Simulation summary

With WC, we obtain for AlB3N4 (P-4m2) (+3% uniaxial strain along [110]) a volume of 7.0 Å³ per atom.
Calculations on MnGaGe (P4/nmm) with r²SCAN+rVV10 yield a volume of 15.5 Å³ per atom.